We ran r2SCAN+rVV10 on germanium-arsenic-selenium glass (13 at.% Ge, 15 at.% As and 72 at.% Se) (remark: a learned potential made the glass; its conductivities tend to be high) and found that its minimum thermal conductivity at room temperature (Cahill-Pohl model) is 0.24 W/m-K, its Cahill-Pohl minimum thermal conductivity at high temperature is 0.25 W/m-K, its vL is 2.08 km s⁻¹ and its shear-wave velocity VS is 1.12 km s⁻¹.
We ran r2SCAN+rVV10 on Ta-Ti-Pb-O glass (cation ratio Ta:Ti:Pb = 50:35:15) (remark: a learned potential made the glass) and found that its minimum thermal conductivity at room temperature (Cahill-Pohl model) is 0.75 W/m-K, its Cahill-Pohl minimum thermal conductivity at high temperature is 0.81 W/m-K, its vL is 4.05 km s⁻¹ and its shear-wave velocity VS is 2.12 km s⁻¹.
We ran r2SCAN+rVV10 on Zr-Sr-Al-O glass (cation ratio Zr:Sr:Al = 66:18:16) (remark: a learned potential made the glass) and found that its minimum thermal conductivity at room temperature (Cahill-Pohl model) is 1.0 W/m-K, its Cahill-Pohl minimum thermal conductivity at high temperature is 1.2 W/m-K, its vL is 5.70 km s⁻¹ and its shear-wave velocity VS is 3.03 km s⁻¹.
We ran r2SCAN+rVV10 on amorphous Si56La36Al8 oxynitride with 15% N (remark: a learned potential made the glass) and found that its minimum thermal conductivity at room temperature (Cahill-Pohl model) is 0.96 W/m-K, its Cahill-Pohl minimum thermal conductivity at high temperature is 1.1 W/m-K, its vL is 5.44 km s⁻¹ and its shear-wave velocity VS is 2.88 km s⁻¹.
When Sr-doped TiO2 glass (12 cation % Sr) is calculated with r2SCAN+rVV10 (remark: a learned potential made the glass), the minimum thermal conductivity at room temperature (Cahill-Pohl model) is 1.1 W/m-K, the Cahill-Pohl minimum thermal conductivity at high temperature is 1.3 W/m-K, the vL is 6.04 km s⁻¹ and the shear-wave velocity VS is 3.17 km s⁻¹.
When Si32.2Mg11.9O15.1N40.8 glass is calculated with r2SCAN+rVV10 (remark: a learned potential made the glass), the minimum thermal conductivity at room temperature (Cahill-Pohl model) is 1.5 W/m-K, the Cahill-Pohl minimum thermal conductivity at high temperature is 2.1 W/m-K, the vL is 8.80 km s⁻¹ and the shear-wave velocity VS is 5.02 km s⁻¹.
We ran r2SCAN+rVV10 on Si:H glass (8 at.% H, 2.391 g/cc) (remark: a learned potential made the glass) and found that its minimum thermal conductivity at room temperature (Cahill-Pohl model) is 1.1 W/m-K, its Cahill-Pohl minimum thermal conductivity at high temperature is 1.3 W/m-K, its vL is 7.76 km s⁻¹ and its shear-wave velocity VS is 4.36 km s⁻¹.
When amorphous Si61La30B9 oxide is calculated with r2SCAN+rVV10 (remark: a learned potential made the glass), the minimum thermal conductivity at room temperature (Cahill-Pohl model) is 0.87 W/m-K, the Cahill-Pohl minimum thermal conductivity at high temperature is 0.96 W/m-K, the vL is 4.79 km s⁻¹ and the shear-wave velocity VS is 2.64 km s⁻¹.